[Pb(C6H5N3)(H2O)4]²⁺(aq), roughly square pyramidal, singlet, ligand bound by 1 ring N, protonated at ring N; ligand, in any protonation state: benzotriazole by B3LYP-D4/C-PCM with no outer waters → O–H bond length for the most positively charged H 0.972 Å, zero-point energy 534.0 kJ/mol, ligancy of Pb 5
[Sn(OH)2(H2O)4]²⁺(aq), S = 0 state in an octahedral environment by B3LYP-D4/C-PCM with no outer waters → O–H bond length for the most positively charged H 0.975 Å, zero-point energy 330.6 kJ/mol, ligancy of Sn 6